clean Al-terminated Ru₂Al₃(001) surface (Os₂Al₃-type structure), cut with its top layer 1.51 Å above the next (Ru) layer, primitive surface cell by r2SCAN + Boltzmann transport (remark: this method missed its lab check on pure metals) -> diffuse scattering fraction 1 - p (0 for specular scattering) 0.004, slope of film resistivity versus inverse thickness per surface, thick-film limit 0.07 μΩ cm nm, 1 - p, unrelaxed (0 for a specular surface) 0.003, (ρ_film − ρ_0)·t/2 for a thick film with two identical, totally diffuse surfaces 17.13 μΩ cm nm
Al/Ni-terminated D513 Ni2Al3(10-10) with a flat, clean surface, cut with its top layer 1.16 Å above the next (Al/Ni) layer, primitive surface cell by r2SCAN + Boltzmann transport (remark: this method missed its lab check on pure metals) -> diffuse scattering fraction 1 - p (0 for specular scattering) 0.141, resistivity increase due to surface scattering times film thickness, per surface, for thick films, averaged over the direction of current flow 4.39 μΩ cm nm, resistivity increase due to surface scattering times film thickness, per surface, for thick films carrying current along [12̄10] 2.10 μΩ cm nm, resistivity increase due to surface scattering times film thickness, per surface, for thick films carrying current along [0001] 6.68 μΩ cm nm, 1 - p, unrelaxed (0 for a specular surface) 0.159, (ρ_film − ρ_0)·t/2 for a thick film with two identical, totally diffuse surfaces 31.02 μΩ cm nm